formula	symmetry	system	functional	shortest distance between the two C atoms [Å]
Mg₂Cr₂Fe₄B₇C	Fmmm, no. 69	two dopants in close proximity	GGA-PBEsol	2.035